[r2SCAN on HSE06 geometries] GaN, boron incorporated on the gallium sublattice next to calcium incorporated on the gallium sublattice, charge 0, spin 1/2, about Cs symmetry, nucleus: Ca with 4 N at 2.22 to 2.29 Å, part of the defect, 3.14 Å from the atom with the most spin (remark: the isotropic part lacks core polarization): ⁴³Ca Fermi-contact hyperfine constant = -0.12 MHz, anisotropic ⁴³Ca hyperfine constant b (A∥ = a + 2b) = -0.22 MHz
[HSE06 hybrid DFT] AlN, calcium incorporated on the aluminum sublattice next to lithium incorporated on the aluminum sublattice, charge 0, spin 1/2, about C1 symmetry, nucleus: Ca with 5 N at 2.21 to 2.89 Å, part of the defect, 2.48 Å from the atom with the most spin (remark: the isotropic part lacks core polarization): ⁴³Ca Fermi-contact hyperfine constant = -5.11 MHz, anisotropic ⁴³Ca hyperfine constant b (A∥ = a + 2b) = -1.50 MHz